DFT results

formula	symmetry	case	functional	remark	result
Al(CH3CH(CH2)CH3)2(CH3) adsorbed on Al-terminated γ-TiAl(110)	-	-	rev-vdW-DF2	this method missed its lab check on binding energies	adsorption Gibbs free energy ΔG_ads(T, p) at T = 200 °C and p = 10 Pa, harmonic approximation 0.35 eV; adsorption Gibbs free energy ΔG_ads(T, p) at T = 300 °C and p = 10 Pa, harmonic approximation 0.67 eV; adsorption Gibbs free energy ΔG_ads(T, p) at T = 400 °C and p = 10 Pa, harmonic approximation 0.98 eV
RuSi	Pm-3m	B trapped at a vacancy of Ru, B next to 2 Si and 4 Ru, host Si displaced off the lattice sites, including the vacancy's formation, B taken from α-rhombohedral B, removed Ru referred to the pure element	PBEsol on rescaled r2SCAN geometries	not checked against measurements	energy of solution ΔE_sol (ZPE not included) 4.01 eV
Cu(111)-supported Co6 cluster	-	most stable of the structures adsorbed flat	r2SCAN+rVV10	-	shortest Co-Co internuclear distance in the cluster 2.34 Å; closest contact with a surface Cu atom 2.41 Å; net Bader charge of the cluster 0.54 e; total Hirshfeld spin moment of the cluster 12.1 Bohr magnetons; E_adh (vs. isolated cluster at its as-adsorbed geometry, positive if bound) 10.41 eV
H-terminated Si(100)-(2×1) (one H per dimer atom)	-	surface Si atom (bonded to H and 2 Si, and to O of the adsorbate; 0.1 Å above the adsorbate-free surface's top heavy atom) beside reacted CF3COOH (inserted into a surface Si-Si bond), surface concentration Γ = 0.85 nm⁻²	r2SCAN+rVV10	other products may be lower	d(Si–H) 1.49 Å; min. Si-Si bond distance 2.33 Å; max. Si-Si bond distance 2.37 Å; surface–adsorbate Si–O bond length 1.67 Å
amorphous SiO₂ with 4.1 OH/nm²	-	reaction O-H* + Ge2H6 → O-GeH2(GeH3)* + H2, surface cell area 1.45 nm²	r2SCAN+rVV10	this method missed its lab check on barriers; one patch of a glass that a learned potential made; the slab has a lower form	barrier height measured from the adsorbed state 1.74 eV; ΔE_TS (vs. separated reactants) 1.21 eV
Pca2₁ Hf₀.₅Zr₀.₅O₂ with 6.25% Al on cation sites, compensated by vacancies on 1.56% of O sites	-	(001)-oriented film at 0% epitaxial strain, biaxial, one Hf₁₅Zr₁₅Al₂O₆₃ special quasirandom structure, uniform switching through the Pbcm phase, oxygen ions passing through the cation planes	HSE06 on r2SCAN+rVV10 geometries	not checked against measurements	ΔE_sw (switching barrier) 175.5 meV per formula unit
Al impurity at the Σ9 (114)[11̄0] symmetric tilt grain boundary in face-centered cubic Ir	-	1 solute atom per 1.25 nm²	RPBE	only its sign in r2SCAN was checked against measurements; the parted cell's thin grains changed as it relaxed	ΔW_sep per solute atom (Rice-Wang), solute at the most stable site of either fracture surface, negative for embrittlement -0.39 eV
rutile cell of 8 TiO₂ formula units with 2 Ti replaced with Al and 1 O atom removed	-	most energetically favorable configuration examined, (110) film with +2% biaxial misfit strain, symmetry Cm	HSE06 on r2SCAN+rVV10 geometries	not checked against measurements	theoretical band-gap energy 3.8 eV
beta-Si3N4	P63/m	Sc on Si's site, charge -1, no free-carrier scattering, 1e20 defects/cm³, averaged over directions	r2SCAN + T-matrix and Boltzmann transport	this method missed its lab check on dopants that give free carriers; the defect's scattering is probably a little low; this method makes the pure crystal's conductivity far too high	thermal resistivity increment ΔW (300 K) 7.5 m K/kW
SiF2I2 adsorbed on Ni/Si-terminated NiSi(111)	-	-	detailed balance with unit sticking on r2SCAN+rVV10//rev-vdW-DF2	the same calculation in rev-vdW-DF2 missed its lab check on binding energies	lg(k_des/s⁻¹) at T = 200 °C 11.0; lg(k_des/s⁻¹) at T = 300 °C 12.0; lg(k_des/s⁻¹) at T = 400 °C 12.6
reaction Mo(N(CH3)2)4(g) + 2 chd(g) → Mo(s) + 2 cyclo[CH2CH2CH2CH2CHCH](g) + 4 CH3NCH2(g)	-	chd: 1,3-cyclohexadiene	r2SCAN+rVV10//rev-vdW-DF2	this method missed its lab check, putting depositions too far uphill	reaction energy (electronic) 0.75 eV; thermodynamic driving force as ΔG of reaction at 200 °C, each gas at 1 bar -1.64 eV; thermodynamic driving force as ΔG of reaction at 300 °C, each gas at 1 bar -2.09 eV; thermodynamic driving force as ΔG of reaction at 400 °C, each gas at 1 bar -2.54 eV
alpha-Al₂O₃	-	substitutional Ir impurity at the Al site, with 1 × 10²⁰ cm⁻³ of charge-neutral defects	PBEsol (partly with r2SCAN force constants) + T-matrix and Boltzmann transport	the same calculation in r2SCAN missed its lab check	average defect scattering rate of 2 THz phonons from mass contrast alone 5.8 ns⁻¹; average defect scattering rate of 3 THz phonons from mass contrast alone 120 ns⁻¹; average defect scattering rate of 4 THz phonons from mass contrast alone 480 ns⁻¹; average defect scattering rate of 6 THz phonons from mass contrast alone 73 ns⁻¹; average defect scattering rate of 8 THz phonons from mass contrast alone 66 ns⁻¹; average defect scattering rate of 12 THz phonons from mass contrast alone 39 ns⁻¹
amorphous HfO₂ with 6.7 OH/nm²	-	reaction [C6H6N]* + Ru(tmm)(CO)3 → [C6H6N]Ru(tmm)(CO)2* + CO (Ru(tmm)(CO)3 = tricarbonyl(trimethylenemethane)ruthenium) at a full inhibitor layer of aniline (bound by aniline + OH* → C6H6N* + H2O; 4.2 per nm²), surface cell area 1.19 nm²	r2SCAN+rVV10	not checked against measurements; from a constrained structure, not a true saddle; one patch of a glass that a learned potential made	ΔE_TS (vs. separated reactants) 3.83 eV; barrier height measured from the adsorbed state 4.32 eV
additional H atom in a-Pd₈₀Si₂₀	-	in one cell, at the most stable site, with nearby atoms Pd 1.75, Pd 1.90, Pd 2.04, Pd 2.19, Pd 2.23 Å away, without zero-point energy	PBEsol on rescaled r2SCAN geometries	the same calculation in r2SCAN missed its lab check on diffusion barriers; a learned potential made the glass	E_sol (most stable site, per atom, vs. H₂ gas) -0.31 eV
C₂H₂(ads) → CHC(ads) + H(ads) on TiN(100) with mixed N/Ti termination	-	-	harmonic transition-state theory on rev-vdW-DF2	this method missed its lab check on barriers	lg(k_fwd/s⁻¹) at 200 °C 4.5; lg(k_fwd/s⁻¹) at 300 °C 6.2; lg(k_fwd/s⁻¹) at 400 °C 7.5; log10 k_b (s⁻¹ per site, unit coverages) at 300 °C 7.7; log10 γ at 300 °C, γ = reaction probability per gas-surface collision -4.8
rhenium adatom on tungsten (110)	-	-	GGA-PBEsol	the same calculation in r2SCAN+rVV10 missed its lab check on metal adatoms	adatom adsorption energy E_ads (gas-phase atom as zero, negative if bound) -7.737 eV
asymmetric 73° grain boundary (4 -1 -3)/(-2 1 15) in D023 Al3Zr	-	-	r²SCAN	not checked against measurements	interfacial energy of the grain boundary 1.25 J/m^2
gas-phase reaction GaCl3(NH3) → GaCl3 + NH3	-	-	a collision-limit estimate on CCSD(T)//PBE0-D3(BJ)	not checked against measurements	log10 k_∞ (s⁻¹), upper bound, 200 °C 3.1; log10 k_∞ (s⁻¹), upper bound, 300 °C 5.5; log10 k_∞ (s⁻¹), upper bound, 400 °C 7.2
clean NiAl(110) with adsorbed Br₂	-	coverage 1.08 per nm², reacted: split into 2 × Br (on Al and Ni), 1 Br-Br bond opened	RPBE	the same calculation in r2SCAN+rVV10 missed its lab check	reactive adsorption energy relative to the gas-phase molecule (negative = exothermic) -2.75 eV
threefold-coordinated Si atom with one dangling bond and three O neighbours, near the interface between SiO₂ and Si(111)	-	4.8 Å into the amorphous SiO2 from interface 2, total charge 0, reaction: Si• + H2 → Si-H + H	LC-ωPBE	one path at one site in one model; the same calculation in HSE06 missed its lab check	forward activation energy 0.43 eV; reverse energy barrier 0.35 eV; E_FS − E_IS 0.09 eV
low-density amorphous InGaZnO₄ (4.75 g/cm³)	-	In atom (bonded to 5 O; 2.80 Å from the defect) at interstitial H (charge +1; as a hydroxyl; nearest metals Ga at 2.6 Å, In at 2.8 Å, Ga at 2.9 Å, Zn at 3.0 Å and Zn at 3.4 Å)	r²SCAN	such values missed their lab check, which had only other elements; a learned potential made the glass	¹¹⁵In quadrupolar coupling constant C_Q 194 MHz; η_Q 0.26
bromellite (BeO)	-	Na interstitial, using elemental reference phases for the atomic chemical potentials	rev-vdW-DF2 with HSE06 band edges	a lower state may be missing; not checked against measurements	formation energy with the Fermi level at midgap 6.43 eV; thermodynamically stable charge state at E_F = E_VBM + E_g/2 1 e
polar orthorhombic HfO₂ (space group 29) with a cation-site Si fraction of 6.25%	-	(001) film, equibiaxial strain -3%, one SQS realization (Hf₃₀Si₂O₆₄), lowest unconstrained path found for polarization switching in 32 f.u.	LDA	not checked against measurements	ΔE_sw (switching barrier) 22.1 meV per formula unit
BeTe	F4̄3m, no. 216	(111) extrinsic stacking fault, repeat distance 52 Å	r²SCAN	not checked against measurements; a shift away from the gap comes only from the repetition	theoretical decrease in band gap -0.015 eV; ΔE_v relative to the perfect crystal 0.016 eV; ΔE_c relative to the perfect crystal (positive = higher in energy) 0.032 eV